Simulation summary

ZrSiO₄(110)/AgGaTe₂(110) heterostructure by r2SCAN+rVV10 with HSE06 band edges -> valence band discontinuity ΔEv (positive if higher in ZrSiO₄) -4.02 eV, conduction band discontinuity ΔEc (positive if higher in ZrSiO₄) 1.41 eV
ZrMo₂(100)/WO₃(001) junction by r2SCAN+rVV10 (remark: this method failed a lab check: work of separation) -> work of separation 3.31 J m⁻²
InPO₄(011)/RbI(100) heterostructure by r2SCAN+rVV10 with HSE06 band edges -> valence band discontinuity ΔEv (positive if higher in InPO₄) -1.49 eV, conduction band discontinuity ΔEc (positive if higher in InPO₄) -1.57 eV
Ru₅Si₃(010)/LaOCl(001) junction by r2SCAN+rVV10 (remark: this method failed a lab check: work of separation) -> work of separation 0.58 J m⁻²
ZnO(0001)/NbN interface by r2SCAN with HSE06 band edges (remark: this method failed its lab check) -> n-type Schottky barrier height 0.03 eV, p-type Schottky barrier height 2.47 eV
YGe(010)/hexagonal ZnS(101̄0) [4H polytype] junction by r2SCAN+rVV10 (remark: this method failed a lab check: work of separation) -> work of separation 1.55 J m⁻²
GaP0.5Sb0.5/InAs0.5P0.5 on InP(110) by HSE06+SOC -> conduction band discontinuity ΔEc (positive if higher in InAs₀.₅P₀.₅) -0.458 eV, valence band discontinuity ΔEv (positive if higher in GaP₀.₅Sb₀.₅) 0.381 eV, calculated band gap Eg of GaP₀.₅Sb₀.₅ 0.937 eV, calculated band gap Eg of InAs₀.₅P₀.₅ 0.860 eV
largely disordered Tl on top of Al₂O₃, with 2 O/nm² at the interface by DFT-r2SCAN (remark: a learned potential made the glass; this method failed its lab check) -> effective work function 4.321 eV
Mo0.5W0.5Se2 on SnS2 by r2SCAN+rVV10 with HSE06 band edges (remark: this method failed a lab check: barrier for holes) -> valence band discontinuity ΔEv (positive if higher in SnS₂) -1.906 eV
Ca(100)/SnSe(010) (Cmcm) junction by r2SCAN+rVV10 (remark: this method failed a lab check: work of separation) -> work of separation 2.30 J m⁻²
amorphous Si0.7Sr0.3O1.7 on GaN by dielectric-dependent PBE0 (remark: a learned potential made the glass) -> calculated gate dielectric bandgap 7.923 eV
BeSe(111)A/HfS₂(0001) heterostructure by r2SCAN+rVV10 with HSE06 band edges -> valence band discontinuity ΔEv (positive if higher in BeSe) 1.27 eV, conduction band discontinuity ΔEc (positive if higher in BeSe) 2.76 eV